First-principles data

We ran HSE06 on CuPt$_{3}$ in I4/mmm (remark: doubtful: it includes the strain energy of another functional's geometry) and found that its formation energy is -0.12 eV/atom.